According to SevenNet-0 (machine-learned potential), La5P4S (#139) has a shear modulus (Hill average) of 31.08 GPa, a Young's modulus (Hill average) of 81.26 GPa, an elastic constant C11 of 107.8 GPa, an elastic constant C12 of 63.18 GPa, an elastic constant C13 of 38.07 GPa and an elastic constant C33 of 137.9 GPa. According to r2SCAN, Ga2AlAsTe3 (#8) has a shear modulus (Hill average) of 25.71 GPa, a Young's modulus (Hill average) of 63.65 GPa, a Poisson's ratio (Hill average) of 0.238, a longitudinal speed of sound in a polycrystal of 3.822 km/s, a transverse speed of sound in a polycrystal of 2.241 km/s and an elastic Debye temperature of 241.0 K. At the SevenNet-0 (machine-learned potential) level, LiAlSnSe4 (#74) shows a shear modulus (Hill average) of 15.80 GPa, a Young's modulus (Hill average) of 42.48 GPa, a highest zone-centre vibration of the computed cell of 361.7 cm⁻¹, a Poisson's ratio (Hill average) of 0.344, a longitudinal speed of sound in a polycrystal of 3.769 km/s and a transverse speed of sound in a polycrystal of 1.836 km/s. According to PET-OMat-S (machine-learned potential), Nb4MnRuIr6 (#12) has a shear modulus (Hill average) of 123.3 GPa, a Young's modulus (Hill average) of 316.9 GPa, a highest zone-centre vibration of the computed cell of 232.8 cm⁻¹, an energy of mixing from Nb2RuIr3 and Nb2MnIr3 in the Cmmm structure of 0.125 meV/atom, a Poisson's ratio (Hill average) of 0.285 and a longitudinal speed of sound in a polycrystal of 5.189 km/s. At the optB88-vdW level, SrCaCuSb (I-4m2) shows a shear modulus (Hill average) of 22.99 GPa, a Young's modulus (Hill average) of 57.77 GPa, an energy of mixing from Sr2CuSb and Ca2CuSb in the Fm-3m structure of 15.59 meV/atom, a Poisson's ratio (Hill average) of 0.257, a longitudinal speed of sound in a polycrystal of 3.879 km/s and a transverse speed of sound in a polycrystal of 2.219 km/s. According to SevenNet-l3i5 (machine-learned potential), ZrNbAlC (#187) has a shear modulus (Hill average) of 67.71 GPa, a Young's modulus (Hill average) of 174.6 GPa, an elastic constant C11 of 229.1 GPa, an elastic constant C12 of 89.79 GPa, an elastic constant C13 of 99.35 GPa and an elastic constant C33 of 207.3 GPa. According to HSE06, Cs2Ti2Te3Se (#1) has a shear modulus (Hill average) of 5.36 GPa, a Young's modulus (Hill average) of 13.86 GPa, a largest spin moment on one atom of 0.933 μB, an energy of mixing from CsTiTe2 and CsTiSe2 in the C2/c structure of 2.596 meV/atom, a Poisson's ratio (Hill average) of 0.294 and a longitudinal speed of sound in a polycrystal of 2.121 km/s. At the rVV10 level, Cu2HfSe3 (#11) shows a shear modulus (Hill average) of 16.70 GPa, a Young's modulus (Hill average) of 43.05 GPa and a Poisson's ratio (Hill average) of 0.289. At the MACE-MPA-0 (machine-learned potential) level, Mg2Mo4Ni5Rh (#139) shows a shear modulus (Hill average) of 74.20 GPa, a Young's modulus (Hill average) of 192.0 GPa, a highest zone-centre vibration of the computed cell of 347.1 cm⁻¹, an energy of mixing from MgMo2Rh3 and MgMo2Ni3 in the P4/mmm structure of 12.18 meV/atom, a Poisson's ratio (Hill average) of 0.294 and a longitudinal speed of sound in a polycrystal of 5.477 km/s. At the MACE-MPA-0 (machine-learned potential) level, ZrMoO4 (#141) shows a shear modulus (Hill average) of 105.8 GPa, a Young's modulus (Hill average) of 278.8 GPa, an elastic constant C11 of 531.8 GPa, an elastic constant C12 of 115.9 GPa, an elastic constant C13 of 115.9 GPa and an elastic constant C33 of 543.9 GPa. At the PBEsol level, ordered K2.5Li0.5Sb (#166) shows a shear modulus (Hill average) of 5.53 GPa, a Young's modulus (Hill average) of 14.68 GPa, an elastic constant C11 of 28.80 GPa, an elastic constant C12 of 12.42 GPa, an elastic constant C13 of 2.98 GPa and an elastic constant C33 of 32.37 GPa. According to PET-MAD-S 1.6+D3(BJ) (machine-learned potential), In2S5 (#12) has a shear modulus (Hill average) of 12.32 GPa, a Young's modulus (Hill average) of 31.35 GPa, a highest zone-centre vibration of the computed cell of 385.4 cm⁻¹ and a Poisson's ratio (Hill average) of 0.273. At the SevenNet-l3i5 (machine-learned potential) level, RhPdNiAl (#216) shows a shear modulus (Hill average) of 35.15 GPa, a Young's modulus (Hill average) of 99.62 GPa, an elastic constant C11 of 206.7 GPa, an elastic constant C12 of 196.1 GPa, an elastic constant C44 of 93.32 GPa and a Poisson's ratio (Hill average) of 0.417. At the PET-MAD-S 1.6 (machine-learned potential) level, Ba2IrPdIn4 (Amm2) shows a shear modulus (Hill average) of 20.63 GPa, a Young's modulus (Hill average) of 53.83 GPa, a Poisson's ratio (Hill average) of 0.304, a longitudinal speed of sound in a polycrystal of 3.019 km/s, a transverse speed of sound in a polycrystal of 1.601 km/s and an elastic Debye temperature of 178.4 K. According to PET-OMat-S (machine-learned potential), NaAuC2 (#123) has a shear modulus (Hill average) of 24.55 GPa, a Young's modulus (Hill average) of 63.19 GPa and a Poisson's ratio (Hill average) of 0.287. According to SevenNet-0 (machine-learned potential), BiGaO3 (Pnma) has a shear modulus (Hill average) of 63.06 GPa, a Young's modulus (Hill average) of 166.8 GPa, a Poisson's ratio (Hill average) of 0.323, a longitudinal speed of sound in a polycrystal of 5.181 km/s, a transverse speed of sound in a polycrystal of 2.649 km/s and an elastic Debye temperature of 385.1 K. According to PET-OMat-S (machine-learned potential), CoCu3Al5 (#119) has a shear modulus (Hill average) of 21.10 GPa, a Young's modulus (Hill average) of 59.04 GPa, an elastic constant C11 of 137.9 GPa, an elastic constant C12 of 71.73 GPa, an elastic constant C13 of 81.57 GPa and an elastic constant C33 of 134.1 GPa. At the PBEsol level, MgHg3S3Se (#160) shows a shear modulus (Hill average) of 15.39 GPa, a Young's modulus (Hill average) of 42.33 GPa, an elastic constant C11 of 83.13 GPa, an elastic constant C12 of 46.80 GPa, an elastic constant C13 of 40.34 GPa and an elastic constant C33 of 86.48 GPa. According to SevenNet-l3i5 (machine-learned potential), CaAu2In (#194) has a shear modulus (Hill average) of 18.80 GPa, a Young's modulus (Hill average) of 51.38 GPa, an elastic constant C11 of 95.78 GPa, an elastic constant C12 of 64.21 GPa, an elastic constant C13 of 46.04 GPa and an elastic constant C33 of 81.31 GPa. At the MACE-MPA-0 (machine-learned potential) level, ordered Hf1.5Zr1.5O (#1) shows a shear modulus (Hill average) of 57.51 GPa, a Young's modulus (Hill average) of 153.4 GPa, a highest zone-centre vibration of the computed cell of 405.4 cm⁻¹, an energy of mixing from Zr3O and Hf3O in the R-3c structure of 8.238 meV/atom, a Poisson's ratio (Hill average) of 0.334 and a longitudinal speed of sound in a polycrystal of 4.840 km/s. At the PBEsol level, CdIn2GeN4 (I-42m) shows a shear modulus (Hill average) of 61.09 GPa, a Young's modulus (Hill average) of 160.9 GPa, an elastic constant C11 of 202.4 GPa, an elastic constant C12 of 120.2 GPa, an elastic constant C13 of 124.8 GPa and an elastic constant C33 of 176.0 GPa. According to Stillinger-Weber (force field), Zn2Hg3Se2Te3 (#8) has a shear modulus (Hill average) of 18.89 GPa, a Young's modulus (Hill average) of 50.53 GPa, a highest zone-centre vibration of the computed cell of 296.5 cm⁻¹, an energy of mixing from Zn5Se2Te3 and Hg5Se2Te3 in the Imm2 structure of 6.554 meV/atom, a Poisson's ratio (Hill average) of 0.337 and a longitudinal speed of sound in a polycrystal of 3.252 km/s. According to rigid-ion Morse (force field), Ba2Sn3O8 (#12) has a shear modulus (Hill average) of 33.96 GPa, a Young's modulus (Hill average) of 90.43 GPa, a Poisson's ratio (Hill average) of 0.331, a longitudinal speed of sound in a polycrystal of 4.766 km/s, a transverse speed of sound in a polycrystal of 2.394 km/s and an elastic Debye temperature of 314.9 K. At the MACE-MPA-0 (machine-learned potential) level, Ta3W2Mo (#123) shows a shear modulus (Hill average) of 88.31 GPa, a Young's modulus (Hill average) of 240.3 GPa, an elastic constant C11 of 470.8 GPa, an elastic constant C12 of 195.9 GPa, an elastic constant C13 of 197.0 GPa and an elastic constant C33 of 470.5 GPa.